1. Th3ON3Br [Cmcm]: r2SCAN+rVV10 computed band gap 2.51 eV
2. Zr2FeOs3 [P63/mmc]: DFT (r2SCAN) computed band gap 0.00 eV
3. RuNi2CaB2 [P6/mmm]: DFT (r2SCAN) computed band gap 0.00 eV
4. TiBeCa3N4 [C2]: DFT (r2SCAN) computed band gap 2.78 eV
5. Be4CuFe [F-43m]: DFT (r2SCAN) computed band gap 0.00 eV
6. CoYLiH5 [P4/nmm]: hybrid DFT (HSE06) computed band gap 1.13 eV
7. Fe3LiO5 [P21]: DFT (r2SCAN) computed band gap 1.98 eV
8. B2O3 (boric oxide) [P32]: an optimally tuned hybrid computed band gap 12.82 eV; vs measured: B2O3 (amorphous): optical gap 7.2 eV (UV absorption edge)
9. KVF3 (potassium vanadium trifluoride) [P63/mmc]: r2SCAN+U computed band gap 2.82 eV
10. MgBa3ON2 [P4/mmm]: hybrid DFT (HSE06) computed band gap 0.84 eV
11. MgGa2O4 (magnesium gallate) [R3m]: hybrid DFT (HSE06) computed band gap 4.36 eV
12. LiFe2O3 [P-1]: r2SCAN+U computed band gap 0.00 eV
13. AuLiCs2S2 [Cccm]: an optimally tuned hybrid with spin-orbit coupling computed band gap 3.58 eV
14. MgNa6SeS3 [P63mc]: DFT (r2SCAN) computed band gap 2.96 eV
15. Rb2NiAs2 [Cmcm]: hybrid DFT (HSE06) computed band gap 0.00 eV
16. KH4Cl5 [I41/a]: r2SCAN+rVV10 computed band gap 6.26 eV